Computed values

1. HfTiO4 (space group Pmma), (100) surface, 5.8 Å film: DFT-PBEsol CBM depth below vacuum 4.2 eV
2. GeTe, 2D slab: DFT-PBEsol CBM depth below vacuum 3.5 eV
3. (100)-oriented Ge₄S₃Se₅ surface (space group C2, monoclinic), 15.3 Å film: HSE06@PBE CBM depth below vacuum 4.1 eV
4. (11-20)-oriented Sn₅C₄Ge surface (space group R3m, rhombohedral), 7.5 Å film: DFT-r2SCAN CBM depth below vacuum 4.2 eV
5. Mo₂SSe₂Te (space group P2₁/m, monoclinic), 2D slab, 2 layers: r2SCAN+D3(BJ) CBM depth below vacuum 4.1 eV
6. gallium aluminum antimonide Ga₄AlSb₅ (space group Imm2, orthorhombic), (100) face, 8.8 Å film: DFT-PBE CBM depth below vacuum 4.0 eV
7. sodium indium selenide NaInSe₂ (space group R-3m, rhombohedral), (11-20) face, 4.0 Å film: HSE06@PBE CBM depth below vacuum 3.1 eV
8. Li3PS2Se2 (space group Fmm2), (110) surface, 14.4 Å film: DFT-PBEsol CBM depth below vacuum 3.9 eV